Relaxed structures from a DFT study of Ti on Si's site at the Si core of the 30° Shockley partial in SiC (F-43m)

They can include metastable forms and reference structures, such as a clean host or a free molecule. Learned potentials proposed many of the starting structures, and made any amorphous part.

The defect in the dipole's cell (C288Si287Ti, charge +1, net moment 1 μB), relaxed in r2SCAN:
576
Lattice="16.4965 -15.1155 0.7512 15.6266 15.1155 -0.6638 0 0 12.3218" pbc="T T T"
C 9.606 7.228 -0.273
Si 20.337 5.35 -0.159
C 20.32 7.226 -0.169
Si 11.401 7.854 -0.194
Si 22.09 7.861 -0.226
C 11.418 9.755 -0.178
Si 13.271 2.825 -0.089
Si 18.613 2.832 -0.07
C 13.222 4.711 -0.141
C 18.571 4.714 -0.119
Si 15.002 5.337 -0.12
C 14.985 7.224 -0.134
Si 16.765 7.851 -0.128
C 16.769 9.737 -0.107
Si 13.218 10.37 -0.115
Si 18.547 10.362 -0.124
C 18.567 12.247 -0.075
Si 11.667 0.3 0.043
Si 16.933 0.311 0.038
C 16.852 2.197 -0.049
C 13.262 12.262 -0.049
Si 15.066 12.901 -0.027
C 9.974 -0.363 0.116
Si 9.987 -2.252 0.23
Si 20.624 -2.194 0.188
C 22.514 -5.338 0.321
C 24.306 -2.769 0.338
Si 8.251 -4.814 0.367
Si 24.307 -4.694 0.39
C 8.272 -2.995 0.36
C 6.462 -5.393 0.453
Si 4.706 -2.234 0.546
Si 26.124 -2.186 0.657
C 4.736 -0.338 0.656
Si 3.05 0.319 0.74
C 31.687 -0.318 0.839
Si 29.935 0.327 0.886
C 3.238 2.21 0.911
C 26.217 -0.322 1.041
Si 5.06 2.819 0.974
C 5.098 4.713 1.058
Si 26.521 2.913 1.154
C 26.54 4.78 1.18
Si 6.904 5.316 1.19
Si 8.706 7.868 1.242
C 7.368 -0.502 1.259
C 8.785 2.144 1.318
C 24.748 2.351 1.275
C 10.524 4.701 1.329
Si 22.992 5.392 1.296
C 22.983 7.256 1.298
Si 10.565 2.808 1.386
Si 21.265 2.849 1.417
C 15.903 4.711 1.429
C 21.235 4.729 1.373
Si 12.312 5.334 1.381
Si 17.675 5.34 1.421
C 12.302 7.227 1.361
C 17.656 7.223 1.408
Si 14.091 7.851 1.402
Si 19.431 7.851 1.381
C 14.103 9.743 1.425
C 19.429 9.731 1.398
Si 15.891 10.37 1.443
C 23.068 -0.312 1.516
C 14.18 2.195 1.476
C 19.514 2.204 1.476
Si 15.95 2.826 1.479
C 15.931 12.261 1.501
Si 17.72 12.895 1.492
C 12.525 -0.325 1.622
C 17.842 -0.319 1.592
Si 9.001 0.269 1.572
Si 14.279 0.31 1.587
Si 19.592 0.32 1.566
Si 24.689 0.536 1.635
C 14.407 -12.896 1.691
Si 16.192 -12.267 1.669
C 16.234 -10.378 1.73
Si 18.02 -9.753 1.742
Si 16.218 -4.718 1.741
C 16.171 -2.833 1.692
Si 12.608 -2.209 1.708
Si 17.938 -2.204 1.69
Si 12.692 -9.729 1.781
C 12.69 -7.852 1.798
C 18.031 -7.863 1.766
Si 14.465 -7.227 1.766
Si 19.818 -7.24 1.802
C 14.445 -5.345 1.754
C 19.808 -5.348 1.784
Si 10.886 -4.732 1.817
Si 21.593 -4.717 1.833
C 10.854 -2.852 1.782
C 21.551 -2.826 1.77
Si 7.358 -2.303 1.841
Si 23.324 -2.165 1.795
C 23.414 -7.888 1.92
Si 9.134 -7.243 1.899
C 9.123 -5.378 1.91
C 25.217 -5.333 1.964
Si 5.575 -4.763 2.009
C 5.589 -2.893 2.036
Si 27.024 -4.732 2.106
Si 5.798 0.273 2.112
C 27.064 -2.839 2.176
Si 28.881 -2.217 2.25
C 2.192 -0.326 2.273
Si 0.448 0.318 2.321
C 29.022 -0.318 2.399
Si 27.291 0.334 2.502
C 5.989 2.153 2.504
C 27.377 2.232 2.653
Si 25.659 5.398 2.739
Si 7.817 2.743 2.781
Si 23.886 2.956 2.843
C 7.813 4.662 2.767
C 23.875 4.805 2.825
Si 9.606 5.317 2.842
C 9.607 7.226 2.808
C 13.219 4.707 2.939
Si 20.34 5.352 2.92
C 14.986 7.224 2.946
C 20.323 7.23 2.911
Si 11.402 7.851 2.889
Si 22.093 7.869 2.855
C 11.419 9.748 2.905
C 11.483 2.183 2.969
C 16.856 2.198 3.032
C 22.162 2.226 2.958
Si 13.265 2.819 2.994
Si 18.616 2.833 3.01
C 18.574 4.716 2.962
Si 15 5.336 2.961
Si 16.767 7.852 2.952
C 16.776 9.741 2.973
Si 13.216 10.37 2.967
Si 18.557 10.367 2.955
C 13.258 12.264 3.034
C 18.599 12.258 3.004
C 15.192 -0.32 3.134
C 20.483 -0.311 3.136
Si 11.584 0.302 3.136
Si 16.944 0.313 3.119
Si 22.214 0.335 3.067
Si 15.059 12.897 3.055
C 17.063 -12.902 3.198
Si 18.86 -12.274 3.211
C 13.51 -2.839 3.248
Si 15.27 -2.205 3.22
C 9.79 -0.343 3.217
Si 13.533 -12.259 3.251
C 13.567 -10.372 3.303
C 18.906 -10.383 3.283
Si 20.703 -9.764 3.339
Si 15.349 -9.746 3.28
C 15.354 -7.859 3.302
Si 17.135 -7.234 3.302
C 11.785 -5.355 3.342
C 17.119 -5.346 3.29
Si 13.551 -4.72 3.295
Si 18.898 -4.721 3.307
C 18.851 -2.833 3.254
Si 9.943 -2.219 3.315
Si 20.623 -2.197 3.272
C 10.03 -7.858 3.414
C 20.721 -7.866 3.356
Si 11.802 -7.23 3.351
Si 22.515 -7.242 3.432
C 22.52 -5.331 3.4
C 24.327 -2.748 3.412
C 6.455 -5.374 3.535
Si 8.216 -4.733 3.454
Si 24.315 -4.682 3.467
C 8.178 -2.817 3.452
Si 4.768 -2.243 3.622
Si 26.176 -2.184 3.714
C 4.948 -0.35 3.712
Si 3.15 0.303 3.803
C 31.657 -0.322 3.92
C 26.413 -0.311 4.037
Si 29.914 0.321 3.972
Si 24.766 0.537 3.993
C 3.262 2.198 3.985
Si 5.075 2.809 4.046
C 5.104 4.708 4.131
Si 26.541 2.914 4.227
C 26.55 4.778 4.255
Si 6.906 5.315 4.267
Si 8.706 7.868 4.32
C 8.751 2.126 4.417
C 24.783 2.351 4.363
C 10.517 4.691 4.412
Si 22.99 5.396 4.382
C 12.301 7.22 4.441
C 22.982 7.258 4.381
Si 10.551 2.794 4.473
Si 21.263 2.852 4.497
C 15.903 4.711 4.509
C 21.233 4.731 4.455
Si 12.309 5.327 4.462
Si 17.675 5.34 4.5
C 17.656 7.223 4.489
Si 14.09 7.848 4.482
Si 19.429 7.85 4.462
C 14.104 9.74 4.504
C 19.427 9.728 4.482
Si 15.892 10.368 4.521
C 23.196 -0.273 4.63
Si 14.282 0.31 4.649
C 14.182 2.195 4.554
C 19.513 2.206 4.558
Si 15.95 2.826 4.557
C 15.934 12.259 4.576
Si 17.723 12.895 4.564
Si 16.185 -12.267 4.749
C 12.532 -0.327 4.67
C 17.841 -0.318 4.681
Si 19.59 0.322 4.656
C 14.398 -12.9 4.769
C 16.23 -10.378 4.81
Si 18.018 -9.75 4.823
C 18.031 -7.86 4.846
Si 14.466 -7.227 4.848
C 14.445 -5.345 4.837
Si 16.218 -4.718 4.823
C 10.855 -2.857 4.837
C 16.171 -2.833 4.775
C 21.572 -2.811 4.849
Si 12.608 -2.211 4.775
Si 17.938 -2.203 4.772
Si 8.929 0.261 4.824
Si 12.696 -9.728 4.861
C 12.692 -7.851 4.881
Si 19.82 -7.237 4.882
C 19.813 -5.342 4.864
Si 10.887 -4.735 4.884
Si 21.601 -4.709 4.911
Si 23.358 -2.148 4.878
C 23.415 -7.888 4.998
Si 9.134 -7.243 4.961
C 9.124 -5.38 4.957
C 25.217 -5.332 5.043
Si 5.572 -4.768 5.101
C 5.576 -2.902 5.149
Si 7.336 -2.296 5.102
Si 27.023 -4.734 5.187
C 27.061 -2.837 5.26
Si 28.88 -2.213 5.336
C 2.203 -0.324 5.316
Si 0.453 0.316 5.374
Si 5.722 0.29 5.365
C 29.013 -0.316 5.501
Si 27.272 0.345 5.566
C 5.957 2.177 5.602
C 7.341 -0.49 5.682
C 27.386 2.234 5.73
C 7.807 4.67 5.849
Si 25.658 5.396 5.814
Si 7.798 2.757 5.872
Si 23.893 2.918 5.904
C 23.882 4.78 5.903
Si 9.604 5.318 5.922
C 9.606 7.226 5.887
Si 22.089 7.862 5.937
C 11.499 2.185 6.047
C 22.164 2.23 6.036
C 13.222 4.711 6.02
C 18.571 4.715 6.043
Si 15.002 5.337 6.041
Si 20.336 5.351 6.001
C 14.985 7.224 6.027
C 20.32 7.227 5.992
Si 11.403 7.847 5.967
Si 16.765 7.851 6.033
C 11.422 9.743 5.982
Si 13.219 10.367 6.046
Si 18.547 10.362 6.036
Si 22.259 0.354 6.127
C 16.853 2.197 6.113
Si 13.271 2.825 6.072
Si 18.613 2.833 6.09
C 16.77 9.737 6.054
C 18.568 12.247 6.086
C 13.265 12.26 6.112
Si 15.069 12.897 6.135
C 15.175 -0.319 6.216
C 20.516 -0.305 6.208
Si 11.667 0.3 6.204
Si 16.934 0.312 6.2
C 17.065 -12.904 6.271
Si 13.538 -12.259 6.332
Si 18.863 -12.276 6.284
C 13.5 -2.835 6.329
C 18.858 -2.829 6.333
Si 15.263 -2.204 6.301
Si 20.632 -2.194 6.347
C 9.974 -0.363 6.277
C 13.57 -10.373 6.384
C 18.907 -10.384 6.357
Si 20.704 -9.769 6.415
Si 15.35 -9.745 6.361
C 15.356 -7.859 6.383
C 20.721 -7.87 6.435
Si 11.798 -7.227 6.431
Si 17.137 -7.233 6.383
C 11.776 -5.349 6.424
C 17.121 -5.345 6.37
Si 13.546 -4.718 6.376
Si 18.901 -4.719 6.386
Si 9.987 -2.251 6.391
C 10.022 -7.85 6.494
Si 22.514 -7.247 6.512
C 22.517 -5.335 6.48
Si 8.251 -4.813 6.528
Si 24.312 -4.692 6.547
C 8.272 -2.994 6.522
C 24.319 -2.763 6.496
C 6.462 -5.391 6.615
Si 4.706 -2.234 6.706
Si 26.151 -2.193 6.783
C 4.737 -0.338 6.816
Si 3.052 0.319 6.899
C 31.686 -0.322 6.996
Si 29.937 0.319 7.041
C 26.314 -0.29 7.053
C 3.239 2.21 7.072
Si 5.06 2.819 7.134
C 5.098 4.712 7.219
Si 26.543 2.906 7.295
C 26.547 4.768 7.331
C 7.369 -0.502 7.419
C 24.768 2.333 7.437
Si 6.903 5.314 7.351
Si 8.706 7.863 7.401
C 8.785 2.144 7.479
Si 10.565 2.808 7.547
C 10.524 4.701 7.49
C 21.234 4.731 7.534
Si 12.312 5.333 7.543
Si 22.991 5.392 7.456
C 12.302 7.226 7.524
C 22.982 7.255 7.461
Si 19.43 7.852 7.542
Si 24.764 0.52 7.612
C 14.179 2.195 7.637
C 19.514 2.205 7.636
Si 15.948 2.826 7.639
Si 21.262 2.853 7.574
C 15.902 4.711 7.59
Si 17.674 5.341 7.582
C 17.656 7.224 7.569
Si 14.091 7.85 7.564
C 14.104 9.741 7.587
C 19.429 9.731 7.56
Si 15.892 10.368 7.604
C 23.137 -0.304 7.713
Si 9.001 0.269 7.733
Si 14.278 0.31 7.748
Si 19.597 0.322 7.726
C 15.933 12.259 7.662
Si 17.722 12.894 7.653
C 14.405 -12.902 7.849
Si 16.192 -12.269 7.828
Si 17.94 -2.203 7.85
C 12.524 -0.325 7.783
C 17.846 -0.318 7.753
C 16.232 -10.38 7.89
Si 18.02 -9.754 7.903
Si 12.696 -9.731 7.94
C 18.031 -7.863 7.926
Si 14.466 -7.228 7.927
C 14.445 -5.346 7.915
C 19.809 -5.347 7.944
Si 16.218 -4.718 7.901
C 10.854 -2.852 7.943
C 16.172 -2.833 7.852
C 21.559 -2.822 7.93
Si 12.608 -2.209 7.869
C 12.69 -7.854 7.958
Si 19.818 -7.241 7.962
Si 10.886 -4.732 7.978
Si 21.595 -4.719 7.992
Si 7.358 -2.303 8.002
Si 23.34 -2.184 7.961
C 23.413 -7.89 8.081
Si 9.134 -7.243 8.059
C 9.123 -5.378 8.071
C 25.215 -5.339 8.123
Si 5.574 -4.763 8.17
C 5.588 -2.892 8.197
Si 27.022 -4.742 8.258
C 27.059 -2.849 8.319
Si 5.798 0.273 8.273
Si 28.881 -2.224 8.409
C 2.196 -0.326 8.431
Si 0.454 0.318 8.475
C 29.024 -0.325 8.557
Si 27.304 0.334 8.607
C 5.989 2.153 8.665
C 27.385 2.225 8.807
Si 7.817 2.742 8.942
C 7.813 4.662 8.928
Si 25.662 5.392 8.893
Si 23.879 2.944 8.995
C 23.88 4.79 8.982
Si 9.606 5.317 9.003
C 9.606 7.226 8.969
Si 22.092 7.87 9.016
C 11.482 2.184 9.13
C 22.159 2.228 9.116
C 13.218 4.707 9.101
C 18.572 4.716 9.122
Si 15 5.336 9.122
Si 20.338 5.353 9.081
C 14.985 7.224 9.108
C 20.322 7.231 9.072
Si 11.401 7.853 9.051
Si 16.767 7.852 9.114
C 16.775 9.741 9.135
C 11.415 9.755 9.067
Si 13.215 10.368 9.127
Si 18.557 10.368 9.117
Si 22.213 0.346 9.227
C 16.855 2.198 9.191
Si 13.264 2.819 9.155
Si 18.613 2.834 9.169
C 13.257 12.262 9.191
C 18.599 12.259 9.165
Si 15.06 12.899 9.214
C 15.191 -0.32 9.293
C 20.491 -0.312 9.293
Si 11.583 0.302 9.297
Si 16.941 0.313 9.277
C 17.064 -12.902 9.357
Si 13.542 -12.259 9.41
Si 18.86 -12.275 9.37
C 18.906 -10.384 9.443
Si 15.351 -9.746 9.441
C 13.51 -2.839 9.408
C 18.853 -2.832 9.414
Si 15.27 -2.205 9.38
Si 20.625 -2.2 9.432
C 9.79 -0.343 9.378
C 13.568 -10.373 9.464
Si 20.701 -9.766 9.499
C 15.354 -7.859 9.463
C 20.718 -7.869 9.517
Si 11.802 -7.232 9.511
Si 17.135 -7.234 9.463
C 11.784 -5.356 9.503
C 17.119 -5.346 9.45
Si 13.551 -4.721 9.456
Si 18.899 -4.721 9.468
Si 9.943 -2.219 9.476
C 10.03 -7.864 9.572
Si 22.511 -7.25 9.593
C 22.512 -5.342 9.561
Si 8.216 -4.734 9.615
Si 24.303 -4.706 9.628
C 8.178 -2.817 9.613
C 24.303 -2.786 9.573
C 6.454 -5.374 9.696
Si 4.767 -2.243 9.783
Si 26.133 -2.235 9.831
C 4.949 -0.35 9.873
C 26.274 -0.375 9.997
Si 3.15 0.303 9.963
C 31.67 -0.32 10.07
Si 29.929 0.324 10.124
C 3.262 2.198 10.146
Si 5.075 2.808 10.207
Si 24.724 0.523 10.264
C 5.104 4.707 10.292
Si 26.549 2.914 10.384
C 26.548 4.777 10.411
Si 6.906 5.314 10.428
C 24.782 2.332 10.514
Si 22.989 5.392 10.541
C 22.982 7.255 10.538
Si 8.707 7.866 10.482
C 8.751 2.126 10.578
Si 10.551 2.795 10.634
C 10.517 4.692 10.573
C 21.232 4.731 10.613
Si 12.309 5.329 10.624
C 12.3 7.223 10.603
C 17.656 7.223 10.65
Si 14.09 7.849 10.644
Si 19.429 7.85 10.623
C 19.426 9.728 10.644
C 14.182 2.195 10.715
C 19.509 2.205 10.716
Si 15.95 2.826 10.718
Si 21.257 2.853 10.66
C 15.903 4.711 10.67
Si 17.675 5.34 10.662
C 14.103 9.741 10.666
Si 15.891 10.37 10.683
C 15.932 12.262 10.737
Si 17.722 12.896 10.725
C 12.532 -0.328 10.83
C 17.836 -0.319 10.835
C 23.174 -0.287 10.792
Si 14.282 0.309 10.809
Si 19.582 0.321 10.814
C 14.4 -12.896 10.931
Si 16.188 -12.266 10.91
C 16.17 -2.834 10.935
Si 12.608 -2.212 10.936
Si 17.936 -2.204 10.932
C 16.231 -10.377 10.971
Si 18.018 -9.75 10.983
Si 12.699 -9.728 11.023
C 12.691 -7.852 11.041
C 18.031 -7.86 11.007
Si 14.466 -7.227 11.009
Si 19.819 -7.239 11.044
C 14.444 -5.345 10.998
C 19.81 -5.344 11.025
Si 10.887 -4.736 11.045
Si 16.218 -4.719 10.983
C 10.855 -2.857 10.997
C 21.565 -2.816 11.012
Si 23.351 -2.171 11.047
Si 8.929 0.261 10.985
Si 9.134 -7.247 11.12
C 9.124 -5.383 11.116
Si 21.597 -4.715 11.074
C 23.414 -7.889 11.16
C 25.214 -5.333 11.206
Si 5.571 -4.768 11.262
Si 27.017 -4.722 11.349
C 5.576 -2.901 11.31
Si 7.336 -2.296 11.263
C 27.041 -2.8 11.417
Si 28.884 -2.212 11.492
C 2.203 -0.323 11.478
Si 0.454 0.318 11.536
Si 5.721 0.29 11.527
C 29.081 -0.336 11.645
Ti 27.189 0.305 11.723
C 7.34 -0.49 11.843
C 5.957 2.177 11.764
C 27.391 2.307 11.914
Si 7.797 2.758 12.033
C 7.807 4.671 12.01
Si 25.656 5.394 11.979
Si 23.883 2.914 12.081
C 23.88 4.778 12.057
Si 9.604 5.319 12.084
C 11.499 2.185 12.208
C 22.154 2.224 12.191
Si 22.231 0.345 12.299
C 17.065 -12.902 12.432
Si 18.863 -12.275 12.446
C 15.174 -0.32 12.376
C 20.491 -0.307 12.358
Si 13.544 -12.247 12.5
C 13.578 -10.362 12.546
C 18.907 -10.384 12.518
Si 15.354 -9.74 12.523
C 15.358 -7.855 12.544
Si 17.137 -7.232 12.545
C 17.12 -5.345 12.531
Si 13.546 -4.718 12.537
Si 18.899 -4.72 12.548
C 13.499 -2.835 12.489
C 18.853 -2.832 12.493
Si 15.263 -2.204 12.461
Si 20.704 -9.769 12.576
C 20.72 -7.871 12.596
Si 11.797 -7.227 12.593
C 11.775 -5.349 12.584
C 10.022 -7.851 12.653
Si 22.513 -7.248 12.673
